Calculated properties

Formula  Symmetry  Case  Theory  Result
rhombohedral Cd2YSbO6  R3, No. 146  neutral antimony vacancy defect, 40-atom host supercell  HSE  computed gap between filled and empty levels 1.093 eV; net spin moment of the cell 5 μB; largest spin moment on one atom 0.828 μB
orthorhombic SrN6 (strontium nitride)  Fddd, No. 70  (010) surface plane, thickness t = 5.7 Å  GGA-PBEsol  surface energy 0.31 J/m²